Calculated properties

Q: What does DFT (PBE) give for a (10-10)-oriented Tl<sub>2</sub>As<sub>2</sub>TiS<sub>6</sub> surface (space group P-3) (17.2 Å thin film)?
A: The CBM depth below vacuum is 4.30 eV.

Task: estimate the HSE06@PBE result for a (100)-oriented GeHfO<sub>4</sub> surface (space group Cmmm) (13.1 Å thin film).
Answer: CBM depth below vacuum 6.34 eV

Task: estimate the hybrid DFT (HSE06) result for a (100)-oriented ordered ZnS<sub>0.6</sub>Se<sub>0.2</sub>Te<sub>0.2</sub> surface (space group Imm2) (3.9 Å thin film).
Answer: CBM depth below vacuum 2.80 eV

Q: What does DFT (PBE) give for a neutral Se vacancy (6-fold site) in a sheet of Sb2Se2Te (under -1.5% of biaxial strain in its plane, 35-atom cell) (remark: doubtful)?
A: The CBM depth below vacuum is 4.60 eV.

Q: What does PBE+D3(BJ) give for a neutral Te vacancy (next to 1 Bi and 2 Sb) in a sheet of Bi<sub>3</sub>SbSe<sub>2</sub>Te<sub>4</sub> (20-atom host supercell) (remark: doubtful)?
A: The CBM depth below vacuum is 4.76 eV.

Task: estimate the DFT (r2SCAN) result for the (100) surface of GaPO4 (space group I-4) (9.9 Å film).
Answer: CBM depth below vacuum 5.05 eV

Q: What does DFT (r2SCAN) give for a (110)-oriented AlSb surface (8.8 Å thin film)?
A: The CBM depth below vacuum is 4.08 eV.
Experiment gives the (110) surface of AlSb (F-43m) an electron affinity of 3.65 eV (single crystal, (110) face, photoelectric threshold minus gap).

Task: estimate the DFT (r2SCAN) result for a (100)-oriented BaAl<sub>2</sub>Te<sub>4</sub> surface (space group I422) (16.9 Å thin film).
Answer: CBM depth below vacuum 3.56 eV

Task: estimate the vdW-DF result for a (0001)-oriented beta-Sn<sub>3</sub>N<sub>4</sub> surface (space group P6<sub>3</sub>/m) (3.5 Å thin film).
Answer: CBM depth below vacuum 4.87 eV

Task: estimate the r2SCAN+rVV10 result for an isolated sheet of As<sub>3</sub>Sb<sub>3</sub>Se<sub>4</sub>Te<sub>5</sub> (remark: doubtful).
Answer: CBM depth below vacuum 4.07 eV

Q: What does DFT (PBE) give for the (10-10) surface of ScAlN2 (space group R-3m) (4.3 Å film)?
A: The CBM depth below vacuum is 3.04 eV.

Task: estimate the DFT (LDA) result for an isolated sheet of MgGeSi<sub>2</sub>O<sub>6</sub> (space group R3) (layer number N = 1) (remark: doubtful).
Answer: CBM depth below vacuum 1.10 eV

Task: estimate the DFT (r2SCAN) result for an isolated sheet of MoSeTe (space group Pmn2<sub>1</sub>) (2L) (remark: doubtful).
Answer: CBM depth below vacuum 4.97 eV

Task: estimate the PBE+D4 result for a (10-10)-oriented slab of ZnO (with a thickness of about 8 Å).
Answer: CBM depth below vacuum 4.89 eV

Task: estimate the DFT (LDA) result for a (001)-oriented slab of ScN (t ≈ 9 Å, outermost Sc atoms replaced with In).
Answer: CBM depth below vacuum 4.05 eV

Q: What does hybrid DFT (HSE06) give for a (001)-oriented slab of SrS (t ≈ 9 Å, outermost Sr atoms replaced with Ba)?
A: The CBM depth below vacuum is 1.26 eV.

Task: estimate the hybrid DFT (HSE06) result for a (001)-oriented rutile TiO<sub>2</sub> surface (5.9 Å thin film).
Answer: CBM depth below vacuum 3.56 eV
Experimentally, TiO2 (rutile, P42/mnm) has an electron affinity of 4 eV (single crystal, vacuum-reduced n-type, derived using Au work function 4.9 eV, Au Schottky barrier height).

Task: estimate the PBE+D3(BJ) result for a (11-20)-oriented ordered AlAs<sub>0.25</sub>Sb<sub>0.75</sub> surface (space group R3m) (8.5 Å thin film).
Answer: CBM depth below vacuum 4.10 eV

Task: estimate the r2SCAN+D3(BJ)-ATM result for an isolated sheet of berndtite (SnS<sub>2</sub>) (space group P-3m1) (layer number N = 1).
Answer: CBM depth below vacuum 5.14 eV
Experiment gives SnS2 (P-3m1) an electron affinity of 4.24 eV.

Task: estimate the optB88-vdW result for the (11-20) surface of BaHfSbBi (space group R3m) (4.4 Å film).
Answer: CBM depth below vacuum 3.41 eV

Task: estimate the DFT (PBE) result for a (11-20)-oriented Cd<sub>2</sub>PCl surface (space group P3m1) (8.6 Å thin film).
Answer: CBM depth below vacuum 4.33 eV

Q: What does PBE+D3 give for a sheet of rhombohedral Bi2Se3 (space group R-3m) (2 layers)?
A: The CBM depth below vacuum is 5.08 eV.

Task: estimate the DFT (PBE) result for a (001)-oriented HfSiO<sub>4</sub> surface (space group P2<sub>1</sub>/c) (5.0 Å thin film).
Answer: CBM depth below vacuum 2.77 eV

Q: What does DFT (LDA) give for an isolated sheet of MoSTe (space group P6<sub>3</sub>mc) (2L) (remark: doubtful)?
A: The CBM depth below vacuum is 3.59 eV.